Simulation summary

## [Ba(C$_5$H$_7$O$_2$)(OH)(H$_2$O)$_7$]⁰(aq), distorted bicapped square antiprismatic, singlet, ligand bound by 2 carbonyl O; ligand, in any protonation state: acetylacetonate
ωB97M-V/SMD//B3LYP-D4 with no outer waters results
energy of the highest occupied molecular orbital: -8.502 eV
LUMO energy level (E$_{LUMO}$, potentially a diffuse state): 0.377 eV
solvation free energy (continuum model): -136.4 kJ mol⁻¹
net dipole moment: 11.11 D

## aqueous [Au(C5H7O2)(OH)]⁻, linear, singlet, ligand bound by 1 C; ligand, in any protonation state: acetylacetonate
ωB97M-V/SMD//B3LYP-D4 with no outer waters results
energy of the highest occupied molecular orbital: -8.982 eV
LUMO energy level (E$_{LUMO}$, potentially a diffuse state): 0.885 eV
solvation free energy (continuum model): -241.4 kJ mol⁻¹
electric dipole moment μ (centre-of-mass origin): 4.28 D

## [Zr(C$_3$H$_2$O$_4$)(OH)(H$_2$O)$_4$]⁺(aq), distorted pentagonal bipyramidal, singlet, ligand bound by 2 carboxyl O; ligand, in any protonation state: malonate
ωB97M-V/SMD//B3LYP-D4 with no outer waters results
energy of the highest occupied molecular orbital: -10.228 eV
LUMO energy level (E$_{LUMO}$, potentially a diffuse state): 0.439 eV
solvation free energy (continuum model): -508.1 kJ mol⁻¹
electric dipole moment μ (centre-of-mass origin): 27.54 D

## dication [Ce(C$_5$H$_7$O$_2$)(OH)(H$_2$O)$_6$]²⁺ in water, tricapped trigonal prismatic, singlet, ligand bound by 2 carbonyl O; ligand, in any protonation state: acetylacetonate
ωB97M-V/SMD//B3LYP-D4 with no outer waters results
energy of the highest occupied molecular orbital: -9.178 eV
LUMO energy level (E$_{LUMO}$, potentially a diffuse state): -1.834 eV
solvation free energy (continuum model): -821.3 kJ mol⁻¹
electric dipole moment μ (centre-of-mass origin): 7.07 D

## dication [Co(C$_6$H$_5$N$_3$)(OH)(H$_2$O)$_4$]²⁺ in water, octahedral, singlet, ligand bound by 1 ring N, protonated at ring N; ligand, in any protonation state: benzotriazole
ωB97M-V/SMD//B3LYP-D4 with no outer waters results
energy of the highest occupied molecular orbital: -9.452 eV
LUMO energy level (E$_{LUMO}$, potentially a diffuse state): -0.611 eV
solvation free energy (continuum model): -858.6 kJ mol⁻¹
electric dipole moment μ (centre-of-mass origin): 13.36 D